Computed values

Task: estimate the PBEsol on HSE06 geometries result for Al on Sn's site next to Ga on Sn's site in rutile SnO2 (space group P42/mnm) (charge -1, spin 1/2, about Cs symmetry, nucleus: Sn with 6 O at 2.04 to 2.11 Å, 3.6 Å from the atom with the most spin) (remark: the isotropic part lacks core polarization).
Answer: isotropic component of the tin-119 hyperfine tensor 34.5 MHz and anisotropic part (A∥ − a)/2 of the ¹¹⁹Sn hyperfine interaction -0.41 MHz